KLi2BiS4 [I-42m] was studied in SevenNet-0 (machine-learned potential), where its B_0 equals 24 GPa.
TiTa2V3N6 [P3m1] was studied in PET-OMat-S (machine-learned potential), where its B_0 equals 320 GPa.
Cd4SSe2Te [I-4] was studied in PET-OMat-S (machine-learned potential), where its B_0 equals 44 GPa.
Within PET-OMat-S (machine-learned potential), RhPtAs [F-43m] is found to have a B_0 of 169 GPa.
Within DFT (PBEsol), Na2PbCl4 [Cmmm] is found to have a B_0 of 14 GPa.
Within SevenNet-l3i5 (machine-learned potential), RuNiCu4 [P4/mmm] is found to have a B_0 of 189 GPa.
Cu2GaBTe4 [I-4] was studied in DFT (PBEsol), where its B_0 equals 66 GPa.
Within MACE-MPA-0+D3(BJ) (machine-learned potential), LiScNiPb [F-43m] is found to have a B_0 of 107 GPa.
In4Al3N7 [R3m] was studied in DFT (PBEsol), where its B_0 equals 157 GPa.
Within PET-MAD-S 1.6 (machine-learned potential), Mo2RhIr [Pmmm] is found to have a B_0 of 238 GPa.
AuCu2Ag [Pmmm] was studied in DFT (PBEsol), where its B_0 equals 154 GPa.
Within DFT (PBEsol), AgCuIn2Bi2 [F222] is found to have a B_0 of 66 GPa.
Within DFT (PBEsol), WSi [P213] is found to have a B_0 of 252 GPa.
Within PET-OMAD-S (machine-learned potential), Ga2AlBN4 [P-42m] is found to have a B_0 of 221 GPa.
Within r2SCAN meta-GGA, CaAl2C2 [P-3m1] is found to have a B_0 of 133 GPa.
PdIn2 [Fm-3m] was studied in DFT (PBEsol), where its B_0 equals 91 GPa.
Within DFT (PBEsol), BaPd2Al [Pmmn] is found to have a B_0 of 56 GPa.
MnIrBr6 [R-3] was studied in PET-OMat-S (machine-learned potential), where its B_0 equals 23 GPa.
Within PET-OMat-S+D3(BJ) (machine-learned potential), Y3H3I2ClBr3 [Cm] is found to have a B_0 of 29 GPa.
Within r2SCAN meta-GGA, Ta2CrMn3 [R-3m] (remark: doubtful) is found to have a B_0 of 162 GPa.
YAgSSe [P21] was studied in PET-MAD-S 1.6 (machine-learned potential), where its B_0 equals 62 GPa.
Within PET-OMat-S (machine-learned potential), Mn2RuSi [Pmmm] is found to have a B_0 of 184 GPa.
Within DFT (PBEsol), ZrAu3 [I4/mmm] is found to have a B_0 of 170 GPa.
Within MACE-MPA-0 (machine-learned potential), Pd2Pt2Al [C2/m] is found to have a B_0 of 190 GPa.